First-principles data

GFN1-xTB (tight binding) gives 6H-SiC [P63mc] a relative energy vs. the R3m polymorph of -2.81 meV per atom.

MACE-MPA-0 (machine-learned potential) predicts that zinc-blende Sn0.5Ge0.5 has a relative energy vs. the R3m polymorph of -51.59 meV per atom.

PBEsol gives wurtzite ZnS [P63mc] (started as wurtzite) a relative energy vs. the R3m polymorph of 1.87 meV per atom.

r2SCAN gives BaTiO3 [Amm2] (remark: doubtful: it includes the strain energy of another functional's geometry) a relative energy vs. the R3m polymorph of 0.47 meV per atom.